Calculated properties

According to DFT-PBE, Pd<sub>5</sub>SiSn (space group R3m) (at 8 GPa) has a density of states within about 0.2 eV of the Fermi energy of 0.352 states/eV per atom. At the HSE06@PBE level, cadmium hafnate (CdHfO<sub>3</sub>) (space group C2/m) shows a calculated energy band gap of 4.07 eV.